* CaCuO<sub>2</sub> (P4/mmm), biaxial ε<sub>∥</sub> = +3.6%, (001) plane: LDA mean density of states in a window of roughly ±0.2 eV centred on E<sub>F</sub> 0.204 states/eV per atom, mean Fermi speed 5.956 10⁵ m/s, strain energy 41.47 meV/atom, ⟨σ<sub>∥</sub>⟩ (tension positive) 16.05 GPa
* CuInSn<sub>2</sub>O<sub>6</sub> (Pmm2), uniaxially strained by +2.4% along [001], zero transverse strain: HSE03 magnetic moment per atom 0.01 μB/atom
* TaRuCo<sub>2</sub> (P4/mmm): PBE ab-plane ρ × λ 7.320 10⁻¹⁶ Ω m², (ρλ)_c 5.807 10⁻¹⁶ Ω m²
* TaN (P6<sub>3</sub>/mmc): PBEsol E<sub>form</sub> -1.12 eV/atom [measured: TaN (phase not stated): formation enthalpy = -58.2 kcal/mol, or -1.26 eV/atom (298 K)]
* Na4Cl3Br (I4/mmm), +1.5% biaxial strain in the (100) plane, other dimensions held: PBE total (electronic + ionic) dielectric constant 7.8
* BaAl<sub>4</sub> (I4/mmm), biaxial ε<sub>∥</sub> = +3%, (001) plane: RPBE volume per atom 24.9 Å3/atom
* w-InN, at 4.5 gigapascals: r2SCAN calculated energy band gap 0.17 eV [measured: InN (P63mc) at ambient pressure: band gap = 0.7 eV (300 K, direct)]
* Pb<sub>2</sub>MgFeO<sub>4</sub> (Pmmm): PBEsol mean density of states in a window of roughly ±0.2 eV centred on E<sub>F</sub> 0.358 states/eV per atom, spin polarization near E<sub>F</sub> -65.89 %, maximum spin magnetic moment on a single atom 2.669 μB